According to r2SCAN, MnPdSn in F-43m has a volume of 19.9 Å³ per atom.
At the r²SCAN+U level, MgAlCrO4 in Imma shows a calculated minimum vertical gap between the valence and conduction bands of 3.72 eV.
At the HSE06 level, tetragonal NaAlSiS4 in I-4, no. 82 shows an E_form of -1.09 eV atom⁻¹.
According to G0W0@r²SCAN, BaTi2N2Se2 in Immm has a smallest direct quasiparticle gap from G0W0 on top of r2SCAN of 1.03 eV and a difference between the direct and fundamental band gaps (G0W0 from r2SCAN) of 0.00 eV.